Simulation summary

* Cl-substituted InP (F-43m, 3.12% Cl occupancy on the P site, 6.1×10²⁰ cm⁻³), periodic array of neutral dopants, at the undoped r2SCAN+rVV10 lattice, site symmetry m, no spin-orbit coupling: TASK on r²SCAN geometries (remark: not checked against measurements; the host is distorted throughout the cell; one dopant per cell can't show mixed charge states) free carriers per dopant in the host bands 0.00
* wurtzite GaN co-doped with Sr (25% of cation sites) and Ti (25% of cation sites), zero pressure, one Ga24Sr12Ti12N48 SQS: HSE (remark: not checked against measurements) lattice constant a 3.416 angstrom, lattice constant c 5.359 angstrom
* gaseous W(OH)4, name: tetrahydroxotungsten: binary-encounter-Bethe (BEB) theory on G0W0 levels//ωB97X-D3(BJ) (remark: not checked against measurements) electron-impact TICS at 8 eV 0.251 Å², electron-impact TICS at 10 eV 0.774 Å², electron-impact TICS at 12 eV 1.27 Å², electron-impact TICS at 15 eV 2.81 Å², electron-impact TICS at 20 eV 5.64 Å², electron-impact TICS at 30 eV 9.63 Å²
* normal spinel Al2MgO4, Sb at the Al position, atoms exchanged with reservoirs of the pure elements: r²SCAN with HSE06 band edges (remark: an unsure finite-size correction; not checked against measurements) defect formation energy at mid-gap 7.10 eV, ground-state defect charge for E_F − E_V = E_g/2 2 e